formula & system & functional & remark & result \\
\hline
O interstitial at the 53° asymmetric GB (12 -10 -2 3)/(-4 -6 10 13) in hcp Ru & site ranked 65 of 161 by stability with a machine-learned interatomic potential (1 = most stable), 0.77 solute atoms/nm² & PBEsol + Landauer transport & the same calculation in r2SCAN missed its lab check on pure metals' clean boundaries & additional specific resistance due to the solute 0.070 fΩ m²; Sharvin-corrected specific resistance 0.857 fΩ m²; averaged electron reflection probability from the (12 -10 -2 3)-oriented grain 54.1 %; averaged electron reflection probability from the (-4 -6 10 13)-oriented grain 60.9 %; areal Landauer conductance 0.6707 ×10¹⁵ S/m² \\
interstitial H at a high-Σ asymmetric grain boundary in bcc Mo (Σ75, (3 $\bar{4}$ 0)/(2 $\bar{1}$1 10), 52.2°) & site ranked 2 of 210 by stability with a machine-learned interatomic potential (1 = most stable), 0.67 solute atoms/nm² & LAK + Landauer transport & the same calculation in r2SCAN missed its lab check on pure metals' clean boundaries & additional specific resistance due to the solute 0.012 fΩ m²; Sharvin-corrected specific resistance 1.01 fΩ m²; average probability that an electron coming from the (3 $\bar{4}$ 0) grain is reflected 53.8 %; average probability that an electron coming from the (2 $\bar{1}$1 10) grain is reflected 53.1 %; areal Landauer conductance 0.5289 ×10¹⁵ S/m² \\
Al at the Σ5 (310)[001] symmetric tilt grain boundary in fcc Cu & substituting for Cu, 1.24 solute atoms per nm² & LAK + Landauer transport & the same calculation in r2SCAN missed its lab check on pure metals' clean boundaries; may not be converged & additional specific resistance due to the solute -0.014 fΩ m²; Sharvin-corrected specific resistance 0.142 fΩ m²; mean electron reflectivity 14.0 %; areal Landauer conductance 0.9825 ×10¹⁵ S/m² \\